{"compound": "amorphous SiO2 film surface with an areal OH density of 4.1/nm²", "system": "reaction O-[C5H15N2Si]* + Ru(EtCp)2 → O-Ru(EtCp)* + [C5H15N2Si]EtCp (Ru(EtCp)2 = bis(ethylcyclopentadienyl)ruthenium) at a full inhibitor layer of tris(dimethylamino)(methyl)silane (bound by SiMe(NMe2)3 + H* → SiC5H15N2* + C2H7N; 1.4 per nm²), 1.45 nm² supercell, gas pressure 10 Pa", "method": "transition-state theory on optB88-vdW//r²SCAN+rVV10", "remark": "not checked against measurements; from a constrained structure, not a true saddle; one patch of a glass that a learned potential made; the final products' energy is unknown; the slab has a lower form; with estimated vibrations", "log10 of the net rate per site in s⁻¹ at 150 °C, ignoring competing reactions": -47.5, "log10 of the net rate per site in s⁻¹ at 250 °C, ignoring competing reactions": -39.0, "log10 of the net rate per site in s⁻¹ at 350 °C, ignoring competing reactions": -33.3}
{"compound": "amorphous Si3N4 with 4.3 NH2 and 4.3 NH per nm²", "system": "reaction [C2H2N3]* + HfCp(NMe2)3 → NMe2* + [C2H2N3]Hf(C5H5)(NMe2)2 (HfCp(NMe2)3 = (cyclopentadienyl)tris(dimethylamido)hafnium) at a full inhibitor layer of 1,2,4-triazole (bound by triazole + NH2* → C2H2N3* + NH3; 3.4 per nm²), less one molecule per cell,, 1.16 nm² cell, gas at 10 Pa", "method": "transition-state theory on optB88-vdW//r²SCAN+rVV10", "remark": "not checked against measurements; a lower path may exist; its edge-sharing tetrahedra may be unusually reactive; one patch of a glass that a learned potential made; the slab has a lower form; with estimated vibrations", "log10 of the net rate per site in s⁻¹ at 150 °C, ignoring competing reactions": -18.6, "log10 of the net rate per site in s⁻¹ at 250 °C, ignoring competing reactions": -15.5, "log10 of the net rate per site in s⁻¹ at 350 °C, ignoring competing reactions": -13.9}